crystal, symmetry, case, theory, remark, result
TaNiGe₂ (tantalum nickel germanide), No. 139, -, PBEsol, -, average DOS within approximately ±0.2 eV of the Fermi level 0.837 states/eV per atom; mean carrier speed at the Fermi energy 2.828 10⁵ m/s
P₂Te₂Se, -, two-dimensional (2D) nanosheet, LDA, -, electron affinity χ 4.06 eV
Sc3B5N8, P3m1, -, LDA, doubtful: it includes the strain energy of another functional's geometry, formation energy -0.79 eV/atom
HfZrCN, P4/mmm, -, PET-OMat-S (machine-learned potential), -, formation energy -1.43 eV/atom
LiAgCl2, R-3m, -, LDA, without LO-TO splitting, maximum zone-center phonon frequency (no LO-TO splitting) 305 cm⁻¹
Bi₂AlFeO₆ (bismuth aluminum iron oxide), No. 146, "uniaxial [0001] strain of +3%, laterally clamped", WC, not the ground state, theoretical VBM–CBM gap 0.99 eV
PbGeSi2O8, Pm, -, PBE, -, mean atomic volume 10.0 Å³/atom
InGaSSe, No. 156, under biaxial strain of +3.6% in the (0001) plane, PBE+D3(BJ), -, total energy per atom referenced to zero strain 17.86 meV/atom; average in-plane stress (σxx + σyy)/2 (tensile > 0) 2.947 GPa